Relaxed structures from a DFT study of these cases:
- C on Ga's site with added H near the interface of Si3N4 on the polar faces of GaN
- C on Ga's site near the interface of Si3N4 on the polar faces of GaN

They can include metastable forms and reference structures, such as a clean host or a free molecule. Learned potentials proposed many of the starting structures, and made any amorphous part.

A periodic cell (CGa74H22N146Si50, charge +3, net moment 1 μB), relaxed in r2SCAN:
293
Lattice="11.4786 0 0 -0.4415 11.4701 0 -0.2932 -0.2245 23.9293" pbc="T T T"
H 7.165 10.298 0.022
N 10.148 1.234 0.438
N 0.022 6.62 0.544
N 9.174 4.398 0.688
N 6.981 1.964 0.818
N 3.832 2.71 0.842
N 0.753 3.56 0.836
N 6.121 4.977 0.768
N 2.159 8.849 0.817
N 10.522 9.632 0.759
N 4.293 11.09 0.786
N 1.677 0.437 0.856
N 3.046 5.767 0.903
N 8.277 7.345 0.916
N 5.247 8.074 0.889
N 7.39 10.398 1.004
Ga 8.729 2.496 1.227
Ga 0.386 1.679 1.336
Ga 1.768 7.024 1.34
Ga 10.11 7.826 1.287
Ga 0.831 10.178 1.331
Ga 9.204 10.974 1.259
Ga 6.511 0.272 1.44
Ga 3.371 0.9 1.439
Ga 5.677 3.172 1.398
Ga 10.938 4.864 1.399
Ga 7.833 5.548 1.448
Ga 4.751 6.256 1.398
Ga 2.569 4.066 1.452
Ga 6.98 8.609 1.54
Ga 3.907 9.337 1.474
N 0.341 1.736 3.336
N 8.782 2.496 3.271
N 10.951 4.815 3.334
N 10.075 7.833 3.273
N 0.805 10.118 3.332
N 9.194 10.937 3.264
N 6.516 0.19 3.408
N 3.465 0.938 3.409
N 5.641 3.253 3.375
N 2.558 3.981 3.408
N 7.862 5.537 3.383
N 4.811 6.31 3.386
N 1.676 7.079 3.359
N 3.895 9.358 3.409
N 6.979 8.606 3.461
Ga 1.67 0.449 3.934
Ga 7 1.99 3.941
Ga 3.024 5.783 3.927
Ga -0.086 6.588 3.942
Ga 10.507 9.64 3.852
Ga 10.076 1.231 3.951
Ga 3.893 2.721 4.019
Ga 0.791 3.502 3.978
Ga 9.195 4.252 3.965
Ga 6.09 5.017 4.009
Ga 8.322 7.324 3.975
Ga 5.207 8.075 4.043
Ga 2.11 8.86 3.964
Ga 7.436 10.421 3.966
Ga 4.332 11.15 4.045
N 10.508 9.635 5.827
N 7.001 1.971 5.932
N 9.202 4.254 5.936
N 3.01 5.783 5.927
N -0.124 6.574 5.936
N 1.671 0.442 5.959
N 10.088 1.203 5.955
N 3.892 2.722 5.986
N 0.796 3.507 5.952
N 6.104 5.021 5.967
N 8.315 7.34 5.954
N 5.19 8.092 5.999
N 2.096 8.858 5.962
N 7.448 10.399 5.955
N 4.335 11.145 6.01
Ga 1.66 7.036 6.398
Ga 7.875 5.535 6.545
Ga 10.068 7.895 6.452
Ga 0.764 10.137 6.463
Ga 9.216 10.886 6.472
Ga 6.558 0.2 6.592
Ga 3.436 0.947 6.614
Ga 0.37 1.731 6.599
Ga 8.752 2.47 6.577
Ga 5.667 3.226 6.584
Ga 2.571 4.002 6.583
Ga 10.957 4.772 6.564
Ga 4.774 6.282 6.582
Ga 6.966 8.619 6.553
Ga 3.864 9.374 6.6
H 2.672 7.568 8.146
N 8.809 2.433 8.54
N 5.679 3.214 8.544
N 11.015 4.899 8.523
N 7.927 5.593 8.49
N 4.783 6.277 8.543
N 1.827 7.1 8.497
N 10.206 8.266 8.528
N 6.952 8.625 8.506
N 6.61 0.149 8.565
N 3.397 0.894 8.581
N 0.383 1.755 8.581
N 2.583 3.985 8.55
N 3.754 9.342 8.566
N 0.399 10.041 8.617
N 9.51 10.604 8.583
C 10.524 9.643 8.663
Ga 9.233 4.292 9.119
Ga -0.06 6.708 9.111
Ga 8.302 7.406 9.108
Ga 10.15 1.163 9.219
Ga 7.015 1.959 9.197
Ga 3.9 2.704 9.221
Ga 0.836 3.547 9.247
Ga 6.149 5.009 9.155
Ga 5.18 8.077 9.159
Ga 7.49 10.329 9.224
Ga 4.329 11.119 9.187
Ga 1.623 0.461 9.307
Ga 3.077 5.69 9.26
Ga 1.978 8.994 9.36
N 9.226 4.346 11.032
N -0.031 6.688 11.002
N 8.382 7.405 10.999
N 10.07 1.207 11.134
N 6.162 4.993 11.099
N 5.248 8.056 11.078
N 4.298 11.092 11.111
N 1.699 0.401 11.248
N 7.01 1.968 11.152
N 3.904 2.752 11.165
N 0.835 3.537 11.227
N 3.015 5.805 11.166
N 2.119 8.88 11.241
N 7.473 10.404 11.167
Ga 10.981 4.891 11.639
Ga 6.492 0.17 11.732
Ga 8.79 2.568 11.695
Ga 7.897 5.631 11.701
Ga 4.822 6.254 11.729
Ga 10.109 7.917 11.718
Ga 7.01 8.596 11.711
Ga 5.678 3.217 11.786
Ga 1.697 7.064 11.845
Ga 3.952 9.298 11.79
Ga 3.486 0.957 11.861
Ga 0.355 1.714 11.859
N 10.561 9.783 11.879
Ga 2.616 4.039 11.957
Ga 9.108 11.04 12.035
Ga 0.962 10.146 12.207
H 3.622 1.069 13.427
H 0.236 1.507 13.388
N 8.974 2.957 13.538
N 6.123 0.04 13.561
N 10.833 5.213 13.562
N 8.123 5.791 13.607
N 5.042 6.104 13.608
N 10.009 7.779 13.606
N 6.997 8.281 13.581
N 1.423 7.155 13.743
N 2.965 4.292 13.806
N 4.083 8.689 13.75
N 5.589 3.14 13.862
N 9.037 0.016 13.978
H 0.019 4.535 13.987
N 1.64 9.839 14.033
H 6.562 3.394 14.079
Si 9.185 4.58 14.072
Si 8.401 7.43 14.164
Si 5.513 7.614 14.212
H 4.287 9.62 14.15
Si -0.179 6.831 14.288
Si 4.571 4.655 14.375
H 0.473 2.654 14.472
Si 2.42 8.342 14.524
H 9.34 10.991 14.536
Si 5.635 1.359 14.626
Si 8.854 1.747 14.739
Si 6.968 11.201 14.653
N 0.564 3.42 15.139
N 7.278 1.403 15.309
Si 2.19 3.913 15.282
Si 0.921 10.611 15.308
N 1.529 0.821 15.521
N 9.23 4.339 15.732
N 10.688 10.645 15.693
N 3.39 2.746 15.845
N 4.674 0.469 15.911
N 10.121 1.85 15.916
N 5.712 7.657 15.912
N 8.486 7.876 15.851
N 6.597 10.18 15.934
N -0.373 6.794 16.017
N 4.725 4.84 16.096
Si 10.638 3.471 16.182
N 2.824 8.038 16.19
Si -0.092 0.808 16.308
Si 3.035 1.188 16.291
H 9.039 5.11 16.359
N 1.966 5.265 16.398
Si 7.053 8.598 16.459
Si 9.816 7.589 16.911
Si 4.397 7.928 16.924
N 1.303 10.031 16.93
Si 5.281 10.87 16.943
Si 4.553 3.348 16.999
H 6.453 2.083 17.1
Si 3.458 5.4 17.216
Si 0.516 5.753 17.171
Si -0.356 10.198 17.325
N 4.261 9.579 17.541
N 11.088 4.214 17.621
Si 2.526 9.168 17.636
N 5.706 2.366 17.738
H 6.818 6.043 17.84
N 2.606 1.357 17.933
N -0.137 0.319 18.018
N 10.308 8.914 17.952
N 9.404 6.43 18.087
N 4.082 6.698 18.115
N 6.861 0.121 18.185
N 3.5 4.004 18.202
N 7.097 8.767 18.163
H 2.073 0.609 18.351
N 0.614 6.752 18.596
H 8.731 2.144 18.694
Si 7.933 5.988 18.8
Si 2.68 2.732 18.945
Si 7.38 10.361 18.897
N 9.649 2.205 19.125
Si 10.068 3.884 19.064
Si 5.918 1.272 19.17
N 8.363 4.424 19.343
Si 10.364 0.684 19.429
Si 10.573 6.51 19.378
N 2.121 8.845 19.356
N 8.986 10.669 19.513
Si 6.508 8.121 19.731
Si 10.115 9.293 19.661
Si 4.287 6.273 19.843
N 4.984 -0.075 19.964
N 1.305 3.024 19.971
Si 1.614 7.264 19.957
N 3.824 2.295 20.125
N 10.939 4.977 20.083
N 5.435 4.897 20.182
N 2.573 5.855 20.28
N 7.504 6.856 20.253
N 9.904 7.764 20.326
N 4.901 7.92 20.286
N 6.646 9.749 20.329
N 6.41 2.468 20.386
Si 7.119 4.037 20.441
N 2.148 0.314 20.512
Si 1.137 4.65 20.617
N -0.023 9.883 20.613
Si 1.722 10.06 20.599
Si 3.78 0.735 20.801
Si 4.903 3.362 20.766
Si 4.786 9.727 20.815
N 10.993 0.934 21.14
Si 1.135 1.592 21.055
H -0.382 10.7 21.124
Si 8.696 7.369 21.476
H 0.17 8.231 21.532
N 0.71 7.366 21.574
N 3.141 9.869 21.694
Si 7.267 10.09 21.926
N 8.364 0.285 22.143
N 7.361 4.303 22.183
N 0.782 4.826 22.329
N 8.213 8.742 22.337
H 7.552 0.838 22.44
N 4.513 3.636 22.423
N 9.547 6.023 22.371
N 5.536 10.141 22.421
N 4.079 0.936 22.481
Si 9.8 1.262 22.48
N 1.673 2.292 22.545
N 10.117 3.034 22.521
H 5.49 6.128 22.578
Si -0.163 6.23 22.637
Si 8.966 4.395 22.832
Si 5.783 4.725 22.937
Si 3.425 2.403 23.043
Si 0.378 3.347 23.035
Si 4.052 10.823 22.958
H 1.935 8.612 23.724
H 10.148 9.388 23.665
H 7.912 7.271 23.833
H 4.993 7.905 23.798

A periodic cell (CGa74H22N146Si50, charge +2), relaxed in r2SCAN:
293
Lattice="11.4786 0 0 -0.4415 11.4701 0 -0.2932 -0.2245 23.9293" pbc="T T T"
H 7.186 10.302 0.021
N 10.156 1.236 0.438
N 0.031 6.626 0.543
N 9.183 4.404 0.689
N 6.989 1.97 0.813
N 3.837 2.715 0.842
N 0.759 3.567 0.838
N 6.127 4.982 0.767
N 2.168 8.855 0.816
N 10.533 9.635 0.766
N 4.3 11.094 0.785
N 1.685 0.441 0.852
N 3.055 5.775 0.88
N 8.292 7.352 0.92
N 5.258 8.079 0.892
N 7.401 10.404 1.004
Ga 8.737 2.503 1.234
Ga 0.396 1.684 1.342
Ga 1.781 7.03 1.346
Ga 10.125 7.831 1.306
Ga 0.842 10.182 1.343
Ga 9.216 10.978 1.268
Ga 6.52 0.278 1.441
Ga 3.377 0.906 1.445
Ga 5.685 3.177 1.402
Ga 10.948 4.875 1.41
Ga 4.753 6.262 1.405
Ga 2.579 4.081 1.458
Ga 7.841 5.556 1.451
Ga 6.991 8.614 1.546
Ga 3.915 9.341 1.48
N 0.352 1.746 3.336
N 8.793 2.508 3.27
N 10.964 4.833 3.34
N 1.691 7.091 3.348
N 10.096 7.837 3.284
N 0.819 10.125 3.336
N 9.207 10.945 3.267
N 6.528 0.199 3.404
N 3.474 0.949 3.408
N 5.65 3.263 3.373
N 2.568 4.001 3.409
N 7.872 5.548 3.382
N 4.815 6.319 3.386
N 3.906 9.367 3.409
N 6.995 8.614 3.462
Ga 1.68 0.456 3.944
Ga 7.009 2 3.945
Ga 10.521 9.646 3.865
Ga 10.087 1.241 3.957
Ga 3.899 2.736 4.021
Ga 0.801 3.515 3.984
Ga 9.208 4.267 3.972
Ga 6.098 5.03 4.013
Ga 3.025 5.805 3.961
Ga -0.053 6.602 3.983
Ga 8.341 7.332 3.985
Ga 5.22 8.084 4.046
Ga 2.121 8.861 3.987
Ga 7.448 10.43 3.972
Ga 4.342 11.159 4.049
N 10.519 9.645 5.831
N 7.01 1.985 5.929
N 9.215 4.271 5.936
N 3.018 5.809 5.938
N 1.68 0.455 5.957
N 10.096 1.215 5.954
N 3.898 2.739 5.983
N 0.804 3.522 5.952
N 6.116 5.036 5.966
N -0.072 6.597 5.959
N 8.338 7.351 5.957
N 5.212 8.104 5.992
N 2.116 8.882 5.964
N 7.46 10.412 5.955
N 4.348 11.16 6.004
Ga 10.099 7.897 6.472
Ga 0.776 10.146 6.476
Ga 9.23 10.896 6.482
Ga 6.567 0.212 6.593
Ga 3.446 0.96 6.612
Ga 0.381 1.748 6.599
Ga 8.761 2.486 6.576
Ga 5.674 3.242 6.583
Ga 2.578 4.028 6.587
Ga 10.974 4.798 6.578
Ga 7.885 5.55 6.553
Ga 4.78 6.3 6.588
Ga 1.718 7.084 6.571
Ga 6.984 8.627 6.556
Ga 3.881 9.38 6.606
N 8.801 2.437 8.535
N 5.679 3.228 8.54
N 2.58 4.025 8.548
N 10.985 4.873 8.535
N 7.926 5.608 8.496
N 4.789 6.294 8.538
N 1.722 7.098 8.517
N 10.189 8.281 8.538
N 6.967 8.634 8.505
N 6.615 0.162 8.563
N 3.401 0.916 8.573
N 0.392 1.758 8.574
N 3.806 9.37 8.552
N 0.402 10.038 8.603
N 9.509 10.626 8.582
C 10.529 9.65 8.653
Ga 9.221 4.294 9.12
Ga -0.032 6.684 9.133
Ga 8.325 7.425 9.113
Ga 5.189 8.09 9.14
Ga 10.154 1.176 9.199
Ga 7.01 1.969 9.19
Ga 3.888 2.74 9.209
Ga 0.837 3.558 9.236
Ga 6.138 5.028 9.15
Ga 3.022 5.799 9.201
Ga 2.05 8.845 9.242
Ga 7.495 10.34 9.214
Ga 4.327 11.132 9.18
Ga 1.628 0.44 9.28
N 9.207 4.35 11.035
N -0.07 6.688 11.037
N 8.379 7.414 11.011
N 10.07 1.232 11.115
N 7.001 1.972 11.148
N 6.15 5.002 11.093
N 2.998 5.827 11.141
N 5.251 8.064 11.067
N 4.293 11.102 11.106
N 1.709 0.426 11.223
N 3.899 2.771 11.155
N 0.829 3.548 11.22
N 2.119 8.874 11.18
N 7.471 10.41 11.163
Ga 10.964 4.889 11.643
Ga 6.483 0.173 11.724
Ga 8.779 2.576 11.686
Ga 7.88 5.632 11.704
Ga 4.8 6.263 11.709
Ga 7.005 8.599 11.716
Ga 3.491 0.98 11.843
Ga 0.359 1.726 11.842
Ga 5.672 3.229 11.774
Ga 1.676 7.077 11.833
Ga 10.092 7.897 11.769
Ga 3.937 9.295 11.756
Ga 2.609 4.067 11.931
Ga 9.093 11.083 11.998
N 10.557 9.814 12.096
Ga 1.012 10.17 12.128
H 10.473 9.57 13.097
H 3.638 1.085 13.414
H 0.235 1.511 13.371
N 8.963 2.936 13.535
N 6.113 0.036 13.556
N 10.816 5.175 13.57
N 8.074 5.743 13.615
N 5.015 6.102 13.595
N 6.995 8.258 13.585
N 1.399 7.147 13.742
N 9.985 7.73 13.664
N 4.071 8.68 13.735
N 2.952 4.281 13.797
N 5.58 3.139 13.856
N 9.018 0.019 13.971
H -0.004 4.491 13.982
N 1.639 9.835 14.004
H 6.551 3.397 14.074
Si 9.163 4.556 14.069
H 4.269 9.614 14.128
Si 8.388 7.375 14.176
Si 5.5 7.606 14.199
Si -0.203 6.795 14.295
Si 4.558 4.652 14.361
H 0.468 2.639 14.476
Si 2.406 8.332 14.506
H 9.32 10.997 14.525
Si 5.621 1.356 14.614
Si 6.954 11.196 14.649
Si 8.838 1.737 14.738
N 0.562 3.397 15.153
N 7.261 1.397 15.312
Si 2.184 3.904 15.274
Si 0.927 10.602 15.286
N 1.528 0.81 15.515
N 9.217 4.315 15.734
N 10.688 10.633 15.67
N 3.386 2.738 15.841
N 4.666 0.461 15.908
N 10.11 1.834 15.914
N 5.697 7.649 15.904
N 8.463 7.835 15.867
N 6.592 10.17 15.931
N -0.379 6.766 16.03
N 4.717 4.834 16.087
Si 10.629 3.456 16.183
N 2.814 8.029 16.18
Si -0.095 0.796 16.292
Si 3.031 1.181 16.287
H 9.02 5.088 16.357
N 1.96 5.251 16.4
Si 7.042 8.583 16.454
Si 9.807 7.565 16.909
Si 4.385 7.92 16.914
N 1.296 10.02 16.914
Si 5.274 10.861 16.935
Si 4.55 3.342 16.99
H 6.442 2.07 17.088
Si 3.454 5.392 17.209
Si 0.511 5.738 17.174
Si -0.363 10.183 17.303
N 4.252 9.572 17.535
N 11.08 4.2 17.623
Si 2.518 9.159 17.623
N 5.702 2.361 17.733
H 6.815 6.034 17.845
N 2.598 1.352 17.93
N 10.3 8.902 17.94
N -0.145 0.302 18.003
N 9.401 6.418 18.098
N 4.075 6.692 18.11
N 6.856 0.114 18.18
N 3.501 3.998 18.199
N 7.085 8.761 18.161
H 2.056 0.608 18.342
N 0.612 6.74 18.6
H 8.739 2.131 18.668
Si 7.929 5.979 18.806
Si 2.678 2.728 18.942
Si 7.374 10.354 18.89
N 9.647 2.194 19.122
Si 10.065 3.875 19.064
Si 5.915 1.268 19.165
N 8.359 4.414 19.347
N 2.116 8.84 19.349
Si 10.363 0.674 19.421
Si 10.571 6.5 19.383
N 8.983 10.661 19.507
Si 10.113 9.286 19.649
Si 6.505 8.116 19.729
Si 4.284 6.268 19.837
N 4.981 -0.077 19.961
N 1.305 3.021 19.97
Si 1.613 7.26 19.954
N 3.821 2.291 20.122
N 10.934 4.967 20.086
N 5.434 4.893 20.178
N 2.572 5.851 20.28
N 7.502 6.853 20.256
N 9.904 7.762 20.325
N 4.898 7.916 20.284
N 6.644 9.746 20.327
N 6.406 2.462 20.384
Si 7.119 4.026 20.445
N 2.146 0.312 20.511
Si 1.134 4.646 20.617
N -0.025 9.881 20.6
Si 1.721 10.057 20.592
Si 3.778 0.733 20.8
Si 4.9 3.359 20.763
Si 4.784 9.726 20.813
N 10.992 0.931 21.136
Si 1.133 1.591 21.055
H -0.386 10.694 21.115
Si 8.697 7.368 21.476
H 0.168 8.229 21.528
N 0.71 7.365 21.572
N 3.139 9.869 21.689
Si 7.266 10.089 21.923
N 8.366 0.283 22.144
N 7.363 4.298 22.183
N 0.782 4.826 22.329
N 8.212 8.742 22.334
N 4.515 3.635 22.421
N 9.549 6.023 22.371
N 5.535 10.141 22.417
H 7.556 0.833 22.455
N 4.078 0.936 22.479
Si 9.803 1.261 22.483
N 1.674 2.293 22.544
N 10.12 3.033 22.521
H 5.493 6.124 22.572
Si -0.16 6.231 22.642
Si 8.97 4.395 22.835
Si 5.785 4.724 22.94
Si 3.427 2.403 23.045
Si 0.381 3.349 23.04
Si 4.052 10.824 22.959
H 1.944 8.622 23.723
H 10.162 9.39 23.673
H 7.933 7.282 23.838
H 5.004 7.91 23.801

A periodic cell (CGa74H22N146Si50, charge +2), relaxed in r2SCAN:
293
Lattice="11.4786 0 0 -0.4415 11.4701 0 -0.2932 -0.2245 23.9293" pbc="T T T"
H 7.027 10.289 0.005
N 10.147 1.254 0.419
N 0.034 6.604 0.529
N 9.174 4.405 0.695
N 1.676 0.45 0.834
N 6.976 1.966 0.823
N 3.825 2.71 0.847
N 0.752 3.557 0.838
N 6.109 4.973 0.773
N 2.165 8.839 0.795
N 10.498 9.623 0.793
N 4.282 11.089 0.792
N 3.041 5.767 0.889
N 8.236 7.33 0.885
N 5.233 8.071 0.899
N 7.341 10.392 0.968
Ga 8.719 2.513 1.24
Ga 10.079 7.743 1.19
Ga 9.126 11.021 1.154
Ga 0.381 1.682 1.345
Ga 0.871 10.186 1.259
Ga 5.669 3.173 1.411
Ga 10.941 4.853 1.418
Ga 4.738 6.251 1.415
Ga 1.769 7.02 1.355
Ga 6.49 0.282 1.46
Ga 3.367 0.906 1.452
Ga 2.569 4.073 1.467
Ga 7.815 5.536 1.461
Ga 6.965 8.607 1.545
Ga 3.901 9.338 1.493
N 10.058 7.781 3.209
N 9.144 10.971 3.194
N 0.341 1.736 3.338
N 8.782 2.504 3.274
N 10.955 4.827 3.346
Ga 10.438 9.618 3.287
N 0.776 10.114 3.316
N 6.507 0.197 3.417
N 3.445 0.937 3.416
N 5.634 3.256 3.381
N 2.555 3.996 3.417
N 7.857 5.54 3.388
N 4.802 6.315 3.393
N 1.675 7.094 3.354
N 3.875 9.365 3.421
N 6.981 8.611 3.458
Ga 1.655 0.446 3.975
Ga 10.076 1.242 3.962
Ga 6.997 1.999 3.962
Ga 3.885 2.729 4.038
Ga 0.793 3.509 4.002
Ga 9.198 4.263 3.987
Ga 6.082 5.023 4.03
Ga 3.013 5.801 3.978
Ga -0.063 6.595 3.987
Ga 8.314 7.322 3.996
Ga 2.092 8.858 4.016
Ga 7.42 10.424 3.987
Ga 5.2 8.08 4.059
Ga 4.321 11.157 4.069
H 10.926 9.796 5.094
N 10.099 1.215 5.949
N 7.01 1.985 5.938
N 9.214 4.273 5.943
N 3.015 5.812 5.949
N 1.681 0.446 5.979
N 3.898 2.741 5.993
N 0.803 3.517 5.962
N 6.117 5.038 5.975
N -0.071 6.598 5.956
N 8.352 7.359 5.957
N 5.219 8.103 5.997
N 2.114 8.89 5.985
N 10.576 9.665 6.033
N 7.474 10.412 5.958
N 4.347 11.16 6.016
Ga 10.105 7.866 6.535
Ga 6.567 0.213 6.613
Ga 3.452 0.969 6.641
Ga 0.383 1.746 6.632
Ga 8.761 2.49 6.595
Ga 5.675 3.243 6.605
Ga 2.577 4.028 6.611
Ga 10.974 4.795 6.599
Ga 7.886 5.551 6.573
Ga 4.78 6.3 6.61
Ga 1.718 7.085 6.599
Ga 6.99 8.627 6.579
Ga 3.893 9.376 6.63
Ga 9.214 10.931 6.556
Ga 0.87 10.174 6.683
N 8.806 2.436 8.544
N 10.987 4.877 8.544
N 7.93 5.611 8.506
N 1.721 7.1 8.534
N 6.975 8.633 8.515
N 6.617 0.161 8.571
N 3.4 0.914 8.593
N 0.397 1.755 8.595
N 5.682 3.227 8.553
N 2.582 4.023 8.562
N 4.792 6.295 8.55
N 10.198 8.288 8.553
N 3.81 9.369 8.566
N 9.511 10.639 8.583
C 10.534 9.658 8.716
N 0.426 10.05 8.655
Ga 9.224 4.295 9.146
Ga 10.159 1.178 9.245
Ga 7.016 1.968 9.212
Ga 3.891 2.738 9.238
Ga 6.143 5.029 9.174
Ga 3.024 5.798 9.224
Ga -0.028 6.684 9.181
Ga 8.327 7.425 9.158
Ga 5.195 8.091 9.168
Ga 7.497 10.34 9.244
Ga 4.329 11.132 9.209
Ga 0.836 3.559 9.266
Ga 2.064 8.835 9.3
Ga 1.632 0.449 9.353
N 8.383 7.407 11.04
N 10.071 1.236 11.145
N 9.207 4.344 11.052
N 6.156 5.001 11.109
N -0.071 6.681 11.068
N 5.252 8.066 11.087
N 4.3 11.103 11.127
N 7.005 1.97 11.162
N 3.904 2.767 11.176
N 0.828 3.551 11.24
N 3.006 5.821 11.156
N 2.134 8.864 11.212
N 7.471 10.408 11.173
N 1.722 0.436 11.278
N 10.58 9.805 11.584
Ga 6.502 0.165 11.739
Ga 8.786 2.565 11.713
Ga 10.96 4.899 11.668
Ga 7.892 5.64 11.726
Ga 4.806 6.263 11.724
Ga 7.014 8.6 11.732
Ga 5.679 3.227 11.791
Ga 10.119 7.995 11.784
Ga 3.934 9.299 11.788
Ga 3.497 0.97 11.881
Ga 0.357 1.725 11.873
Ga 2.61 4.064 11.945
Ga 1.675 7.071 11.853
Ga 9.183 10.99 11.958
Ga 0.894 10.121 12.105
H 3.707 1.104 13.449
H 0.225 1.536 13.403
N 6.121 0.012 13.564
N 8.96 2.941 13.558
N 10.81 5.186 13.591
N 8.082 5.758 13.635
N 5.021 6.1 13.609
N 6.997 8.268 13.602
N 9.998 7.774 13.669
N 2.961 4.275 13.809
N 1.41 7.13 13.76
N 4.074 8.679 13.757
N 5.591 3.135 13.868
N 9.032 0.005 13.972
H -0.003 4.512 14.004
N 1.619 9.822 14.002
H 6.562 3.389 14.089
Si 9.161 4.564 14.09
Si 8.409 7.398 14.175
Si 5.507 7.605 14.211
H 4.274 9.612 14.152
Si -0.21 6.821 14.293
Si 4.568 4.647 14.37
H 0.464 2.652 14.479
Si 2.399 8.334 14.512
H 9.333 10.97 14.512
Si 5.626 1.337 14.609
Si 6.972 11.179 14.648
Si 8.848 1.716 14.737
N 0.565 3.4 15.169
N 7.267 1.382 15.312
Si 2.188 3.902 15.283
Si 0.915 10.595 15.279
N 1.531 0.806 15.517
N 10.685 10.638 15.69
N 9.217 4.324 15.756
N 4.671 0.456 15.915
N 10.111 1.836 15.927
N 3.387 2.734 15.855
N 5.702 7.643 15.919
N 8.47 7.84 15.878
N 6.598 10.166 15.943
N -0.374 6.774 16.038
N 4.726 4.828 16.098
Si 10.627 3.459 16.191
N 2.816 8.032 16.193
Si -0.091 0.799 16.294
Si 3.033 1.173 16.287
H 9.04 5.108 16.37
N 1.968 5.249 16.413
Si 7.047 8.579 16.46
Si 9.815 7.574 16.913
Si 4.388 7.921 16.921
N 1.301 10.028 16.921
Si 5.28 10.857 16.934
Si 4.556 3.336 16.994
H 6.442 2.057 17.087
Si 3.464 5.388 17.215
Si 0.516 5.742 17.171
Si -0.355 10.189 17.311
N 4.259 9.571 17.549
N 11.084 4.204 17.633
Si 2.523 9.164 17.621
N 5.712 2.356 17.739
N 2.608 1.343 17.937
H 6.813 6.042 17.865
N -0.135 0.31 18.016
N 10.312 8.907 17.954
N 9.405 6.427 18.107
N 4.082 6.689 18.119
N 6.864 0.111 18.19
N 3.514 3.995 18.211
N 7.092 8.758 18.171
H 2.054 0.603 18.341
H 8.754 2.135 18.639
N 0.618 6.738 18.607
Si 7.935 5.987 18.815
Si 2.683 2.723 18.939
Si 7.381 10.351 18.895
N 9.642 2.199 19.133
Si 10.068 3.88 19.067
Si 5.928 1.265 19.166
Si 10.364 0.678 19.416
N 8.363 4.422 19.36
Si 10.577 6.504 19.384
N 2.121 8.842 19.355
N 8.988 10.663 19.519
Si 6.508 8.117 19.732
Si 10.122 9.29 19.655
Si 4.287 6.269 19.839
N 4.988 -0.077 19.974
N 1.307 3.019 19.968
Si 1.621 7.26 19.951
N 3.814 2.294 20.137
N 10.937 4.971 20.096
N 5.438 4.896 20.194
N 2.577 5.85 20.286
N 7.507 6.86 20.272
N 9.916 7.764 20.334
N 4.902 7.916 20.293
N 6.649 9.745 20.337
N 6.405 2.464 20.392
Si 7.117 4.03 20.447
N 2.15 0.309 20.52
Si 1.142 4.645 20.609
N -0.02 9.881 20.62
Si 1.724 10.055 20.596
Si 3.782 0.735 20.803
Si 4.899 3.359 20.767
Si 4.788 9.724 20.815
N 10.992 0.94 21.135
Si 1.138 1.592 21.051
H -0.38 10.698 21.128
Si 8.706 7.379 21.476
H 0.176 8.228 21.534
N 0.72 7.364 21.578
N 3.143 9.863 21.699
Si 7.274 10.094 21.926
N 8.365 0.29 22.147
N 7.36 4.3 22.193
N 0.794 4.819 22.326
N 8.237 8.757 22.348
H 7.551 0.843 22.443
N 4.511 3.633 22.427
N 9.551 6.03 22.382
N 5.54 10.14 22.428
N 4.078 0.933 22.487
Si 9.801 1.28 22.458
N 1.671 2.288 22.546
N 10.117 3.046 22.52
H 5.49 6.127 22.587
Si -0.151 6.22 22.622
Si 8.965 4.401 22.836
Si 5.778 4.722 22.942
Si 3.422 2.401 23.046
Si 0.383 3.348 23.036
Si 4.049 10.821 22.96
H 1.967 8.581 23.703
H 10.098 9.371 23.696
H 7.833 7.245 23.805
H 4.972 7.901 23.807
